Simulation summary

Task: estimate the r2SCAN result for an atomically thin sheet of MoSTe (uniaxial Δa/a<sub>0</sub> = +2%, with a the shortest lattice vector).
Answer: hole effective mass (harmonic mean over directions) 2.697 m₀, strain energy per atom 3.973 meV per atom and uniaxial stress as force per unit width (positive for tension) 1.903 N/m

Task: estimate the CHGNet 0.3.0 (machine-learned potential) result for Ga<sub>2</sub>BAs<sub>3</sub> (P3m1).
Answer: C<sub>44</sub> 15.82 GPa, isotropic Poisson ratio (VRH) 0.408, Vickers hardness H<sub>V</sub> from an empirical formula 2.351 GPa, aggregate compressional wave velocity V<sub>P</sub> 4.377 km/s, polycrystalline shear wave velocity 1.728 km/s and θ<sub>D</sub> from the mean sound velocity 215.1 K

Q: What does PBEsol give for Sr<sub>2</sub>BiNbO<sub>6</sub> (Pmm2) (same cell size and shape as Ba<sub>2</sub>BiNbO<sub>6</sub>) (remark: doubtful)?
A: The hole effective mass (harmonic mean over directions) is 1.071 m₀.

Q: What does r2SCAN+SOC give for HfIn3N4 (Pm-3m) (on the lattice of HfTi3N4)?
A: The DOS near E<sub>F</sub> (about ±0.2 eV) is 0.211 states/eV per atom.

Task: estimate the GW (G0W0@LDA) result for ordered WSe<sub>1.5</sub>Te<sub>0.5</sub> (P3m1) (remark: doubtful).
Answer: theoretical direct gap E<sub>g</sub>,dir 1.807 eV

Task: estimate the r2SCAN result for Pb2SnTiO6 (Fm-3m) (at 4.5 GPa).
Answer: average volume per atom 12.6 Å³/atom

Task: estimate the MACE-MPA-0 (machine-learned potential) result for In3AlSb3As (Pm) (+2.4% uniaxial strain along [010]).
Answer: strain energy per atom 2.898 meV per atom and σ<sub>uniaxial</sub> (tensile > 0) 1.179 GPa

Task: estimate the SCAN result for KLuZr<sub>2</sub>O<sub>6</sub> (Pmm2).
Answer: hole effective mass (harmonic mean over directions) 2.587 m₀

Task: estimate the PET-OMAD-S (machine-learned potential) result for ordered MgSn<sub>0.5</sub>Si<sub>0.5</sub>N<sub>2</sub> (I-4) (-1% isotropic strain within the (001) plane).
Answer: average volume per atom 12.2 Å³/atom

Q: What does PBEsol give for Fe3Co2Ni7 (Pmm2) (+2.4% biaxial strain in the (001) plane)?
A: The longest Fe–neighbour distance in the first coordination sphere is 2.523 angstrom and the (001) out-of-plane strain is -2.768 %.

Task: estimate the PBEsol result for Sn<sub>2</sub>CGe (Pm) (remark: doubtful).
Answer: DOS near E<sub>F</sub> (about ±0.2 eV) 0.383 states/eV per atom

Task: estimate the r2SCAN result for ordered Hf<sub>0.25</sub>Ti<sub>0.75</sub>O<sub>2</sub> (Pmmm) (uniaxial strain ∥ [010]: +1.6%).
Answer: unit cell dimension a 3.016 angstrom, unit-cell parameter b 6.678 angstrom, c lattice constant 6.604 angstrom, theoretical density 5.618 g/cm³, average nearest-neighbor distance ⟨d<sub>NN</sub>⟩ 1.977 angstrom and minimum distance from Ti to its nearest neighbors 1.950 angstrom

Q: What does PBE give for hafnium carbide (HfC) (P6<sub>3</sub>mc) (-1.5% biaxial strain in (0001), no Poisson relaxation) (remark: doubtful)?
A: The average high-frequency dielectric constant is 14.47.

Q: What does r2SCAN+rVV10 give for lithium bismuthate (LiBiO<sub>3</sub>) (R-3c) (remark: doubtful)?
A: The hole effective mass (harmonic mean over directions) is 2.891 m₀.

Task: estimate the LDA result for thallium indium disulfide-II.
Answer: lowest q = 0 optical phonon frequency ν<sub>opt</sub> (minus sign if imaginary) 48.87 cm^-1

Task: estimate the PBE result for NaLaPI (P4/mmm).
Answer: bulk modulus K 41 GPa